Simulation summary

Calculations on the jump of one solute Ru atom into a neighboring Rh vacancy in Rh (Fm-3m) (2.69 Å jump with fractional vector 0, 0.5, 0.5) with PBEsol + a wind-force scattering model (remark: the same calculation in r2SCAN missed its lab check; not relaxed in its magnetic state; its sign is often wrong in transition metals) yield a wind effective charge–resistivity product K for current along the hop direction (negative if the atom is pushed with the electrons) of 57 micro-ohm cm.
With RPBE + a wind-force scattering model, we obtain for the hop of a host Sc atom into an adjacent Sc vacancy in ScAl (Pm3̄m) (jump vector (1, 0, 0) in fractional coordinates, jump length 3.37 Å) (remark: the same calculation in r2SCAN missed its lab check; may depend on the cell's size; the crystal distorts easily, so it may depend on the cell; the calculated sign isn't robust; its sign is often wrong in transition metals) a wind effective charge–resistivity product K for current along the hop direction (negative if the atom is pushed with the electrons) of -9 micro-ohm cm.
With r2SCAN + a wind-force scattering model, we obtain for the jump of one solute Ru atom into a neighboring Ta vacancy in Ta (Im-3m) (2.86 Å jump with fractional vector 0.5, 0.5, 0.5) (remark: this method missed its lab check; its sign is often wrong in transition metals) a wind effective charge–resistivity product K for current along the hop direction (negative if the atom is pushed with the electrons) of 91 micro-ohm cm.
Calculations on the exchange of a solute Fe atom with a neighboring Ir vacancy in iridium (Ir) (Fm3̄m) (jump vector (0, 0.5, 0.5) in fractional coordinates, jump length 2.72 Å) with RPBE + a wind-force scattering model (remark: the same calculation in r2SCAN missed its lab check; its sign is often wrong in transition metals) yield a wind effective charge–resistivity product K for current along the hop direction (negative if the atom is pushed with the electrons) of 72 micro-ohm cm.
Calculations on the exchange of a solute Cr atom with a neighboring Ru vacancy in ruthenium (Ru) (P6₃/mmc) (jump vector (1, 1, 0) in fractional coordinates, jump length 2.7 Å) with r2SCAN + a wind-force scattering model (remark: this method missed its lab check; the functionals differ widely; its sign is often wrong in transition metals) yield a wind effective charge–resistivity product K for current along the hop direction (negative if the atom is pushed with the electrons) of 36 micro-ohm cm.
Calculations on the exchange of a solute Ir atom with a neighboring Mo vacancy in molybdenum (Mo) (Im3̄m) (jump vector (0.5, 0.5, 0.5) in fractional coordinates, jump length 2.73 Å) with RPBE + a wind-force scattering model (remark: the same calculation in r2SCAN missed its lab check; its sign is often wrong in transition metals) yield a wind effective charge–resistivity product K for current along the hop direction (negative if the atom is pushed with the electrons) of -211 micro-ohm cm.
Calculations on the hop of a host Cu atom into an adjacent Cu vacancy in CuAl (C2/m) (2.63 Å hop, Δr = (-0.15, 0, -0.47) in fractional coordinates of the cell with β = 125°, Cu 4i site (NN Al, 2.38 Å) → Cu 4i site (NN Al, 2.49 Å)) with r2SCAN + a wind-force scattering model (remark: this method missed its lab check) yield a wind effective charge–resistivity product K for current along the hop direction (negative if the atom is pushed with the electrons) of -88 micro-ohm cm.
Calculations on the jump of one host Al atom into a neighboring Al vacancy in Ni5Al3 (Cmmm) (2.78 Å jump with fractional vector 0, -0.28, 0.5, from the 2b Al site to the 4j Al site, with the a axis shorter than b) with RPBE + a wind-force scattering model (remark: the same calculation in r2SCAN missed its lab check; the calculated sign isn't robust; its sign is often wrong in transition metals) yield a wind effective charge–resistivity product K for current along the hop direction (negative if the atom is pushed with the electrons) of 25 micro-ohm cm.
Calculations on the exchange of a solute V atom with a neighboring Ag vacancy in silver (Ag) (Fm3̄m) (jump vector (0, 0.5, 0.5) in fractional coordinates, jump length 2.9 Å) with r2SCAN + a wind-force scattering model (remark: this method missed its lab check; rough, as its electronic state may switch along the path; the functionals differ widely; not relaxed in its magnetic state) yield a wind effective charge–resistivity product K for current along the hop direction (negative if the atom is pushed with the electrons) of -357 micro-ohm cm.
With r2SCAN + a wind-force scattering model, we obtain for the hop of a host Si atom into an adjacent Si vacancy in platinum silicide (PtSi) (Pnma) (jump vector (0, -1, 0) in fractional coordinates, jump length 3.61 Å) (remark: this method missed its lab check; the crystal distorts easily, so it may depend on the cell; its sign is often wrong in transition metals) a wind effective charge–resistivity product K for current along the hop direction (negative if the atom is pushed with the electrons) of -146 micro-ohm cm.
Calculations on the exchange of a solute Ge atom with a neighboring Al vacancy in aluminum (Al) (Fm3̄m) (jump vector (0, 0.5, 0.5) in fractional coordinates, jump length 2.83 Å) with RPBE + a wind-force scattering model (remark: the same calculation in r2SCAN missed its lab check) yield a wind effective charge–resistivity product K for current along the hop direction (negative if the atom is pushed with the electrons) of -301 micro-ohm cm.
Calculations on the hop of a host Si atom into an adjacent Si vacancy in calcium disilicide (CaSi₂) (R3̄m) (3.87 Å hop between symmetry-equivalent Si sites (Wyckoff 6c, shortest bond Si–Si 2.38 Å), jump vector (0, 1, 0) in fractional coordinates) with r2SCAN + a wind-force scattering model (remark: this method missed its lab check; may be far off, as the crystal has few carriers; may depend on the cell's size; the calculated sign isn't robust) yield a wind effective charge–resistivity product K for current along the hop direction (negative if the atom is pushed with the electrons) of -147 micro-ohm cm.
Calculations on the jump of one host Si atom into a neighboring Si vacancy in PdSi (Pnma) (3.45 Å jump with fractional vector 0, -1, 0) with RPBE + a wind-force scattering model (remark: the same calculation in r2SCAN missed its lab check; its sign is often wrong in transition metals; the jump passes through an intermediate minimum) yield a wind effective charge–resistivity product K for current along the hop direction (negative if the atom is pushed with the electrons) of -150 micro-ohm cm.
With PBEsol + a wind-force scattering model, we obtain for the jump of one host Al atom into a neighboring Al vacancy in Al2Ti (Cmmm) (2.8 Å jump with fractional vector 0.5, 0, 0.5, from the 2b Al site to the 2d Al site, with the a axis shorter than b) (remark: the same calculation in r2SCAN missed its lab check; the scattering model may not suit this case; its sign is often wrong in transition metals) a wind effective charge–resistivity product K for current along the hop direction (negative if the atom is pushed with the electrons) of -100 micro-ohm cm.
Calculations on the hop of a host Ni atom into an adjacent Ni vacancy in nickel disilicide (NiSi₂) (Fm3̄m) (jump vector (0, 0.5, 0.5) in fractional coordinates, jump length 3.81 Å) with LAK + a wind-force scattering model (remark: the same calculation in r2SCAN missed its lab check; the real crystal may never be dilute in its defects; may depend on the cell's size; its sign is often wrong in transition metals; the jump passes through an intermediate minimum) yield a wind effective charge–resistivity product K for current along the hop direction (negative if the atom is pushed with the electrons) of -246 micro-ohm cm.
With r2SCAN + a wind-force scattering model, we obtain for the hop of a host Cu atom into an adjacent Cu vacancy in Cu₃Al (Pmmn) (Cu(2b) → Cu(4e), jump distance 2.57 Å, fractional vector (-0.5, -0.25, 0.17), cell setting with a < b) (remark: this method missed its lab check) a wind effective charge–resistivity product K for current along the hop direction (negative if the atom is pushed with the electrons) of -69 micro-ohm cm, a wind effective valence times resistivity, K, for current flow parallel to a (negative sign for a wind force along the electron flow) of -92 micro-ohm cm and an electron-wind coefficient K = Z*_wind ρ for current along b (negative for a push along the electron flow) of -20 micro-ohm cm.